Within r2SCAN, Pb2HgTe2Cl2 in C2/m, no. 12 (remark: doubtful) is found to have a harmonic average of the effective mass of holes over crystal directions of 0.641 m₀.

Within HSE06, Cu2HgSnSeTe3 in Ama2 is found to have a theoretical minimum direct band gap of 0.260 eV.

Within r2SCAN, lanthanum yttrium oxide in P-6m2, no. 187 (under biaxial strain of +0.8% in the (0001) plane) is found to have a conduction-band effective mass of 0.56 m₀.

Au2Co2TeO6 in C2/m, no. 12 was studied in PBEsol+DMFT, where its theoretical band gap equals 0.38 eV.

Sc4PtNi2Al in R-3m, no. 166 (under biaxial strain of -1.5% in the (0001) plane) was studied in HSE06, where its cell volume per atom equals 17.0 Å³ per atom.

Within optB86b-vdW, C8H12O4 in P-1 (remark: doubtful) is found to have a harmonic average of the effective mass of holes over crystal directions of 2.554 m₀.

Within r2SCAN, VTi2Si3C6 in P3m1, no. 156 is found to have a cell volume per atom of 11.5 Å³ per atom.

Within PBEsol, WIr2Co in Amm2 is found to have a magnetic moment per atom of 0.11 μB/atom.

ScMnF5 in C2/c, no. 15 was studied in r2SCAN, where its formation energy per atom equals -3.64 eV atom⁻¹.

Fe7InAl4 in P-3m1 was studied in r2SCAN, where its mean density of states in a window of roughly ±0.4 eV centred on E_F equals 0.605 states/eV per atom, its spin polarization near the Fermi level equals -51.92 % and its highest spin magnetic moment among all atomic sites equals 2.749 μ_B.

orthorhombic perovskite potassium niobate (+4.5% shear deformation between [001] and [100]) was studied in r²SCAN-L, where its E(ε) − E(0) equals 6.758 meV/atom and its τ equals 3.810 GPa.

MgCuZn2Se4 in I-42m, no. 121 was studied in mBEEF, where its mean density of states in a window of roughly ±0.2 eV centred on E_F equals 0.683 states/eV per atom.

Sc5Ni in C2/m, no. 12 (pressurized to 4 GPa) was studied in LDA, where its mean density of states in a window of roughly ±0.2 eV centred on E_F equals 1.321 states/eV per atom.

Within PBEsol, LaPd2Al2 in P4/nmm, no. 129 is found to have a theoretical band gap of 0.00 eV.

Be2CuAlTe4 in I-42m, no. 121 was studied in PBEsol, where its θ_D from elastic constants equals 280.6 K.

Within PET-OMat-S (machine-learned potential), BaIn in Pm-3m, no. 221 is found to have a relative energy vs. the P-1 polymorph of 19.41 meV/atom.